Simulation summary

Calculations on a F$_{\mathrm{i}}$ center in CdHg$_2$SeTe$_2$ (Cmc2$_1$) with the study of a defect (r²SCAN+rVV10, against HSE06's band edges) yield a defect formation energy (DFE) with E$_F$ at the center of the band gap, under defect-favoring growth conditions of 1.13 eV and a midgap interstitial formation energy E$_{form}$ relative to the elemental phase of -2.03 eV.

With the study of a defect (r²SCAN, against HSE06's band edges), we obtain for a Mn$_{\mathrm{Ge}}$ center in GeIn$_4$S$_4$ (Pa$\bar{3}$) a defect formation energy (DFE) with E$_F$ at the center of the band gap, under defect-favoring growth conditions of 3.25 eV.

With the study of a defect (r²SCAN, against HSE06's band edges, with one trapped carrier's self-interaction removed), we obtain for Ag on In's site in InAlP2 (P-4m2) a defect formation energy (DFE) with E$_F$ at the center of the band gap, under defect-favoring growth conditions of 1.51 eV.

With the study of a defect (r²SCAN+rVV10, against HSE06's band edges), we obtain for a Na$_{\mathrm{i}}$ center in CdHg$_2$STe$_2$ (Cmc2$_1$) a defect formation energy (DFE) with E$_F$ at the center of the band gap, under defect-favoring growth conditions of -0.08 eV and a midgap interstitial formation energy E$_{form}$ relative to the elemental phase of -1.68 eV.

Calculations on a H$_{\mathrm{i}}$ center in As$_2$Bi$_4$Se$_3$ (P$\bar{3}$m1) with the study of a defect (r²SCAN+rVV10, against HSE06's band edges) yield a defect formation energy (DFE) with E$_F$ at the center of the band gap, under defect-favoring growth conditions of 1.07 eV.

Calculations on a Bi$_{\mathrm{Se}}$ center in scandium indium selenide (ScInSe$_2$) (R$\bar{3}$m) with the study of a defect (r²SCAN+rVV10, against HSE06's band edges) yield a defect formation energy (DFE) with E$_F$ at the center of the band gap, under defect-favoring growth conditions of 0.78 eV.

With the study of a defect (r²SCAN, against HSE06's band edges), we obtain for a Cu$_{\mathrm{i}}$ center in GaMg$_2$N$_4$Sb (Pmn2$_1$) a defect formation energy (DFE) with E$_F$ at the center of the band gap, under defect-favoring growth conditions of 2.41 eV and a midgap interstitial formation energy E$_{form}$ relative to the elemental phase of 2.41 eV.

Calculations on Ag on Zn's site in Cu2ZnSiTe3S (Cm) with the study of a defect (r²SCAN, against HSE06's band edges) yield a defect formation energy (DFE) with E$_F$ at the center of the band gap, under defect-favoring growth conditions of -0.15 eV and a defect formation energy at mid-gap on the lowest-energy site under the most favorable growth conditions of -0.15 eV.

Calculations on a V$_{\mathrm{Cd}}$ center in ordered Mg$_{0.125}$Cd$_{0.875}$O (P3m1) with the study of a defect (r²SCAN, against HSE06's band edges) yield a defect formation energy (DFE) with E$_F$ at the center of the band gap, under defect-favoring growth conditions of 4.19 eV.

With the study of a defect (r²SCAN, against HSE06's band edges), we obtain for interstitial O in Ga4GeSb2Se (I-42m) a defect formation energy (DFE) with E$_F$ at the center of the band gap, under defect-favoring growth conditions of 1.77 eV and a midgap interstitial formation energy E$_{form}$ relative to the elemental phase of -1.75 eV.

Calculations on Zr on Ti's site in beta-Al2TiO5 (Cmcm) with the study of a defect (r²SCAN, against HSE06's band edges, with one trapped carrier's self-interaction removed) yield a defect formation energy (DFE) with E$_F$ at the center of the band gap, under defect-favoring growth conditions of 0.82 eV and a defect formation energy at mid-gap on the lowest-energy site under the most favorable growth conditions of 0.82 eV.

With the study of a defect (r²SCAN, against HSE06's band edges), we obtain for a Na$_{\mathrm{i}}$ center in Al$_2$CO (R$\bar{3}$m) a defect formation energy (DFE) with E$_F$ at the center of the band gap, under defect-favoring growth conditions of 3.14 eV and a midgap interstitial formation energy E$_{form}$ relative to the elemental phase of 2.92 eV.

With the study of a defect (r²SCAN+rVV10, against HSE06's band edges), we obtain for an O$_{\mathrm{i}}$ center in BiSb$_7$Te$_{12}$ (C2/m) a defect formation energy (DFE) with E$_F$ at the center of the band gap, under defect-favoring growth conditions of 0.99 eV and a midgap interstitial formation energy E$_{form}$ relative to the elemental phase of -1.20 eV.

With the study of a defect (r²SCAN, against HSE06's band edges), we obtain for O vacancy in Mg2ZnO3 (Cmc21) a defect formation energy (DFE) with E$_F$ at the center of the band gap, under defect-favoring growth conditions of 1.75 eV.

With the study of a defect (r²SCAN, against HSE06's band edges, with one trapped carrier's self-interaction removed), we obtain for Ca on Y's site in Y4Al4O11 (P1) a defect formation energy (DFE) with E$_F$ at the center of the band gap, under defect-favoring growth conditions of -0.77 eV.

Calculations on Li on Zn's site in orthorhombic ZnSnN2 (Pna21) with the study of a defect (r²SCAN, against HSE06's band edges) yield a defect formation energy (DFE) with E$_F$ at the center of the band gap, under defect-favoring growth conditions of 1.86 eV and a defect formation energy at mid-gap on the lowest-energy site under the most favorable growth conditions of 1.86 eV.